Simulation summary

According to PBEsol, Cu₄Pt₇ in P1̄, no. 2 has a DOS near EF (about ±0.4 eV) of 0.887 states/eV per atom, a Hill-averaged shear modulus GH of 73.86 GPa, a Young's modulus (Voigt–Reuss–Hill average) of 201.2 GPa, a Hill-averaged Poisson ratio of 0.362, an aggregate compressional wave velocity VP of 4.394 km/s and a transverse sound velocity vt of the polycrystalline aggregate of 2.045 km/s.